crystal	space group	system	theory	remark	result
C2InSc6Sn	#225	-2% [110] uniaxial strain	PBE	-	density 4.751 g/cm³; average nearest-neighbor distance 2.434 Å; minimum first-shell distance around Sc 2.251 Å; d_max from Sc to its first coordination shell 2.275 Å; mean strain normal to the load axis 0.373 %
HfWSe5	I4mm	at 3 GPa	r²SCAN	-	average DOS within approximately ±0.2 eV of the Fermi level 0.511 states/eV per atom
wurtzite GaAs	P63mc	+3.6% uniaxial strain along [11-20], other dimensions held	PBE	-	strain energy 10.43 meV per atom; longitudinal stress in uniaxial tension (+) or compression (−) 3.763 GPa
LaTm	#187	+2.25% shear, axes [1-100] and [11-20]	PBE	-	average nearest-neighbor distance 3.676 Å; minimum first-shell distance around La 3.676 Å; d_max from La to its first coordination shell 3.769 Å
Li4AgF5	R-3m	+1% biaxial strain in the (0001) plane	PBE	-	theoretical band gap 2.20 eV
NbO6Ta2	#164	+2.4% biaxial strain in (0001), no Poisson relaxation	CHGNet 0.3.0 (machine-learned potential)	without LO-TO splitting	ω_max(Γ) 525 1/cm
InN8Sc6Y	#25	+1.5% equibiaxial strain in (001)	PBE	-	strain energy 6.740 meV per atom; ⟨σ_∥⟩ (tension positive) 6.006 GPa
MgO6VY2	#14	-	PBE+U	-	formation energy -3.41 eV per atom
HfSe10Zr4	#166	-	MACE-MPA-0 (machine-learned potential)	-	lowest zone-centre optic mode frequency (negative when imaginary) 34.42 1/cm
GeO4Sn	#4	-	SevenNet-0 (machine-learned potential)	-	formation energy -1.49 eV per atom
SiP2O7 (silicon pyrophosphate)	#176	initial structure: P63	PBEsol	-	formation energy -2.44 eV per atom
OsP2 (osmium diphosphide)	#58	cell parameters taken from OsAs2	PBE	-	lowest zone-centre optic mode frequency (negative when imaginary) 108.1 1/cm